First-principles data

We ran DFT-HSE06 on TaNbAs₂ (space group Pc) and found that its mixing enthalpy with respect to I41md TaAs and I41md NbAs is -2.224 meV per atom.